Computed values

Pb6Lu2O9 (Cccm, no. 66) by r²SCAN with independent particles and HSE06's gap, at long wavelengths -> static birefringence Δn (IPA) 0.085, n(0) (IPA) 2.30
NiS2O6F2 (P-3, no. 147) by r²SCAN+U+rVV10 -> K0 26 GPa
CaTi2O4 (Cmcm, no. 63) by r²SCAN -> ΔR between polarizations at 633 nm 23 points, imaginary part of the interband dielectric function averaged over 800–2500 nm 8.2, volume-normalized absorption cross-section of a small spherical particle in water, averaged over λ = 700–1350 nm 16.2 μm² per μm³, volume-normalized absorption cross-section of a small spherical particle in water, averaged over λ = 400–700 nm 24.2 μm² per μm³
La2BiO2 (I4/mmm) by r²SCAN -> ΔR between polarizations at 633 nm 24 points, imaginary part of the interband dielectric function averaged over 800–2500 nm 0.3, volume-normalized absorption cross-section of a small spherical particle in water, averaged over λ = 700–1350 nm 28.1 μm² per μm³, volume-normalized absorption cross-section of a small spherical particle in water, averaged over λ = 400–700 nm 6.2 μm² per μm³